* Cu3O [P6322]: vdW-DF-C09 density of states within about 0.2 eV of the Fermi energy 0.168 states/eV per atom
* AgPd5Al4 [P4/mmm]: r2SCAN+rVV10 density of states within about 0.2 eV of the Fermi energy 0.307 states/eV per atom
* AsBaGe [P-6m2]: MS2 (remark: doubtful) density of states within about 0.2 eV of the Fermi energy 0.435 states/eV per atom, Fermi-surface average of vF 6.482 10⁵ m/s
* Cd2Mg3Rh [P4/mmm], constrained to the Mg3RhAg2 lattice: HSE06 hybrid DFT density of states within about 0.2 eV of the Fermi energy 0.214 states/eV per atom
* Cl2K3N4Na [Cm]: HSE06 hybrid DFT density of states within about 0.2 eV of the Fermi energy 0.300 states/eV per atom
* AsMo2Sc4Te [Cmmm]: DFT (PBEsol) density of states within about 0.2 eV of the Fermi energy 1.126 states/eV per atom
* IrMg6Rh2 [P-3m1]: r2SCAN meta-GGA density of states within about 0.2 eV of the Fermi energy 0.307 states/eV per atom
* Ta2V4W3 [P-3m1]: HISS density of states within about 0.2 eV of the Fermi energy 0.855 states/eV per atom